First-principles data

r2SCAN predicts that Ni₃Ga₃Ge₂ (R3m) has a decomposition energy ΔEd (compound minus competing phases) of 40 meV per atom and a density of states at the Fermi level of 0.27 per eV per atom.
r²SCAN+rVV10 gives Li3Ba3LaSm2O9 (C2221) an average volume per atom of 16 A^3/atom.
r2SCAN gives CsSi₂₁As₃ (P3̄1m) a modulus of rigidity of 33 GPa and a modulus of elasticity of 85 GPa.
r2SCAN predicts that La₂Ru₃Ge₅ (Ibam) has a formation enthalpy of -0.7 eV atom⁻¹.